First-principles data

I4/m Ti5Se4(110) on I4/m Nb5Se4(110) was studied in r2SCAN+rVV10, where its W<sub>sep</sub> equals 1.68 J/m², its minimum distance across the interface d<sub>min</sub> equals 2.53 Å and its contact potential difference V<sub>CPD</sub> equals -0.153 eV. Within r2SCAN+rVV10, cubic ZnS(110) on top of LaAsTe(001) is found to have a W<sub>sep</sub> of 0.640 J/m², a minimum distance across the interface d<sub>min</sub> of 2.59 Å and an interface dipole potential of 0.527 eV. F-43m SiC(110) on P21/c La2Si2O7(011), fit 2 was studied in r2SCAN+rVV10, where its W<sub>sep</sub> equals 1.34 J/m², its minimum distance across the interface d<sub>min</sub> equals 1.71 Å and its interface dipole potential equals 3.62 eV. TiO<sub>2</sub>(001) (anatase type) with a Ta(110) overlayer was studied in r2SCAN+rVV10 (remark: this method failed a lab check: a work of adhesion's change between two substrates), where its W<sub>sep</sub> equals 2.81 J/m², its work of adhesion (limited to the metal's work of cohesion) equals 2.81 J/m² and its contact angle θ equals 91.0 degrees. Within r2SCAN+rVV10, CsO(011) on top of CuGaSe<sub>2</sub>(110) is found to have a W<sub>sep</sub> of 0.296 J/m², a minimum distance across the interface d<sub>min</sub> of 3.53 Å and an interface dipole potential of -2.39 eV. Within r2SCAN+rVV10, Pt<sub>3</sub>Ge(101) on top of monoclinic MoO<sub>2</sub>(10-1), lattice match 3 is found to have a W<sub>sep</sub> of 1.67 J/m², a minimum distance across the interface d<sub>min</sub> of 1.83 Å and a contact potential difference V<sub>CPD</sub> of 0.575 eV. Pm-3m BaMoO3(110) on P4/mbm Nb3Si2(100), fit 3 was studied in r2SCAN+rVV10, where its W<sub>sep</sub> equals 2.09 J/m², its minimum distance across the interface d<sub>min</sub> equals 1.75 Å and its contact potential difference V<sub>CPD</sub> equals 0.0126 eV. Within r2SCAN+rVV10, GaS(0001) on top of KF(100) is found to have a W<sub>sep</sub> of 0.186 J/m², a minimum distance across the interface d<sub>min</sub> of 3.35 Å and an interface dipole potential of 0.370 eV. Within r2SCAN+rVV10, R-3m Bi2Te3(0001) on P21/c BaO2H2(001) is found to have a W<sub>sep</sub> of 0.252 J/m², a minimum distance across the interface d<sub>min</sub> of 3.22 Å and an interface dipole potential of 0.393 eV. Within r2SCAN+rVV10, Fm-3m CdF2(110) on P63mc ZnO(11-20), fit 3 is found to have a W<sub>sep</sub> of 1.00 J/m², a minimum distance across the interface d<sub>min</sub> of 2.01 Å and an interface dipole potential of -0.405 eV. Within r2SCAN+rVV10, Li(110) on top of TiO(20-1) is found to have a W<sub>sep</sub> of 1.54 J/m², a minimum distance across the interface d<sub>min</sub> of 1.85 Å and a contact potential difference V<sub>CPD</sub> of 0.680 eV. Pca21 Bi2MoO6(110) on F-43m BeTe(100), fit 2 was studied in r2SCAN+rVV10, where its W<sub>sep</sub> equals 1.19 J/m², its minimum distance across the interface d<sub>min</sub> equals 1.54 Å and its interface dipole potential equals -1.70 eV. Within r2SCAN+rVV10, Fm-3m HfN(100) on Fm-3m Au(100), fit 3 is found to have a W<sub>sep</sub> of 3.08 J/m², a minimum distance across the interface d<sub>min</sub> of 2.74 Å and a contact potential difference V<sub>CPD</sub> of -2.57 eV. Ti-terminated 211 MAX-type Ti<sub>2</sub>SC(0001) with a RuAl(110) overlayer was studied in r2SCAN+rVV10, where its W<sub>sep</sub> equals 4.65 J/m², its work of adhesion (limited to the metal's work of cohesion) equals 4.65 J/m², its contact angle θ equals 44.0 degrees and its metal–substrate distance equals 2.29 Å. Within r2SCAN+rVV10, V<sub>3</sub>B<sub>4</sub>(001) on top of cubic CdS(100) (remark: this method failed a lab check: work of separation) is found to have a W<sub>sep</sub> of 2.64 J/m². GeSe(001) on top of Ba<sub>2</sub>TiO<sub>4</sub>(10-1) was studied in r2SCAN+rVV10, where its W<sub>sep</sub> equals 0.764 J/m², its minimum distance across the interface d<sub>min</sub> equals 1.84 Å and its interface dipole potential equals 1.64 eV. Cmcm InPO4(011) on I4/mmm Sr4P2O(001) was studied in r2SCAN+rVV10, where its W<sub>sep</sub> equals 1.37 J/m², its minimum distance across the interface d<sub>min</sub> equals 2.29 Å and its interface dipole potential equals 2.06 eV. ThGe(100) on top of CuAl<sub>2</sub>(211) was studied in r2SCAN+rVV10, where its W<sub>sep</sub> equals 2.07 J/m², its minimum distance across the interface d<sub>min</sub> equals 2.34 Å and its contact potential difference V<sub>CPD</sub> equals -0.379 eV. Within r2SCAN+rVV10, Li<sub>2</sub>CN<sub>2</sub>(101) on top of TiO<sub>2</sub>(100) [P4<sub>2</sub>/mnm], lattice match 2 is found to have a W<sub>sep</sub> of 0.527 J/m², a minimum distance across the interface d<sub>min</sub> of 1.92 Å and an interface dipole potential of -1.50 eV. WSi<sub>2</sub>(001) on top of ZrSe<sub>2</sub>(0001) was studied in r2SCAN+rVV10 (remark: this method failed a lab check: work of separation), where its W<sub>sep</sub> equals 0.757 J/m². P-3m1 ZrTe2(0001) on Fm-3m CaO(100) was studied in r2SCAN+rVV10 (remark: this method failed a lab check: work of separation), where its W<sub>sep</sub> equals 0.376 J/m². Pnma MoO3(100) on P-3m1 SnS2(0001) was studied in r2SCAN+rVV10, where its W<sub>sep</sub> equals 0.163 J/m², its minimum distance across the interface d<sub>min</sub> equals 3.06 Å and its interface dipole potential equals 0.101 eV. Within r2SCAN+rVV10, OsSi(110) on top of GaP(110) is found to have a W<sub>sep</sub> of 1.99 J/m², a minimum distance across the interface d<sub>min</sub> of 2.10 Å and an interface dipole potential of 0.787 eV. Within r2SCAN+rVV10, Fd-3m Ge(100) on Pa-3 RuS2(100) is found to have a W<sub>sep</sub> of 1.55 J/m², a minimum distance across the interface d<sub>min</sub> of 2.46 Å and an interface dipole potential of -0.389 eV.